First-principles data

compound, space group, case, theory, remark, result
ZrSiO4, "I4_1/amd, tetragonal", "N(O)–F(O) center, charge -1, spin 1/2, about Cs symmetry, nucleus: Si with 4 O at 1.61 to 1.63 Å, 3.67 Å from the atom with the most spin, mean of 2 alike", PBEsol on HSE06 geometries, this charge is never the stable one, net unpaired spin inside the atomic Voronoi polyhedron 0.005 electrons
InP, "F-43m, cubic", "substitutional O on the P site at the In-core 30° Shockley partial, Burgers vector 1/6⟨112⟩, line along ⟨110⟩, glide plane (111), core structure: glide set, with its core atoms paired along the line, one defect per 16.7 Å of line", r2SCAN, "this method missed its lab check in Si; includes the potential of a charged line, which depends on the cell", "Eb to the dislocation (q = +1, Eb > 0 attractive) 0.77 eV"
wurtzite ZnS doped with 8.33% Mg on the cation sites, -, "stress-free, one quasi-random Zn44Mg4S48 cell, lowest unconstrained path found for polarization reversal in 48 formula units", PBEsol, not checked against measurements, switching barrier Eb 76.1 meV per formula unit
reaction Ni(iPr-amd)2(g) + SiH3Cl(g) → NiSi(s) + 2 CH3CH(CH3)NCHCH3(g) + 4/3 CH3CCH(g) + 2 HCN(g) + 10/3 H2(g) + HCl(g), -, "iPr-amd: N,N'-diisopropylacetamidinate", rev-vdW-DF2, "this method missed its lab check, putting depositions too far uphill", "ΔE_rxn (electronic) 6.46 eV; reaction free energy ΔG(T = 200 °C, pi = 1 bar for each gas) -0.13 eV; reaction free energy ΔG(T = 300 °C, pi = 1 bar for each gas) -1.29 eV; reaction free energy ΔG(T = 400 °C, pi = 1 bar for each gas) -2.46 eV"
zinc-blende GaP, "F-43m, cubic", "Cu(Ga), net spin 2 μB at charge 0 and 1 μB at charge -1", DD-r2SCAN + one-dimensional multiphonon theory with HSE06 coupling, "from an extrapolated curve; other routes probably dominate; such values missed their lab check badly, and real capture can be far faster", hole capture cross section by direct multiphonon emission at 300 K for the defect in charge state -1 3.6e-16 cm²
ordered GeSe0.75S0.25, "P-1, triclinic", "Sb(S), an ordered alloy", r2SCAN+rVV10, -, "nearest-neighbour Sb–Ge distance, charge state -1 2.69 Å; Sb dopant offset from the lattice site at q = -1 0.23 Å"
NiSi2, "Fm-3m, cubic", Al(Ni), PBEsol on r2SCAN geometries, not checked against measurements, solution energy of Al relative to bulk Al and bulk Ni 3.00 eV
gaseous SiH2(NSi2H6), -, name: (disilylamido)dihydridosilicon, binary-encounter-Bethe (BEB) theory on G0W0 levels//ωB97X-D3(BJ), not checked against measurements, electron energy at the peak of the ionisation cross section 62 eV
Nb adatom on free-standing single-layer hexagonal BN with an SW defect, -, "where it lands from above, in a periodic sheet of 72 atoms", HSE06+rVV10 on r2SCAN+rVV10 geometries, the atom heals the defect, ε_HOMO relative to E_vac on the atom's side -3.81 eV; LUMO energy relative to the vacuum level on the atom's side -2.28 eV
the intermediate in the aqueous oxidation of the Ge-Ge bond of Ge(OH)3-GeH3 (a cluster model of germanium) by H2O2 with F⁻, -, "3 further explicit waters, etchant at 1 mol/L, its parts already together, multistep oxidation; at this point: adduct", B3LYP-D4/C-PCM, -, germanium–germanium separation along the bond to the leaving group 2.438 Å
amorphous In-Zn oxide (In:Zn = 1:3), -, "O atom (neighbours Zn at 1.89 Å (which has 4 O), Zn at 1.95 Å (4 O), In at 2.09 Å (5 O), Zn at 2.10 Å (5 O)), defect-free, quenched sample 7, 1 eV broadening, energy scale calibrated to ZnO's measured peak", r2SCAN with a full core hole, such values missed their lab check; a learned potential made the glass, "O K-edge absorption threshold (taken at a cross-section of 0.25 Mb) 531.57 eV; E_centroid (O K-edge XAS, 528–548 eV) 538.93 eV; O K-edge XAS peak position (1st of 3 peaks) 537.3 eV; photon energy of O K-edge absorption peak 2 of 3 541.7 eV; O K-edge photoabsorption peak location (no. 3 of 3) 546.8 eV"
Sb replacing Si at the coincidence-lattice interface between Si-terminated NiSi2(111) and Ta-terminated TaN(0001) in the WC structure, -, "one solute atom per 0.88 nm², matched at 7:12 surface cells, rotated by 10.9°, TaN strained by -1% and -1%", PBEsol, "the same calculation in r2SCAN missed its lab check; an idealized interface, with no sites tried inside the TaN; the conductor would break within itself first", "Rice-Wang change in work of separation per solute atom, solute on the TaN fracture surface (negative if embrittling) -1.95 eV"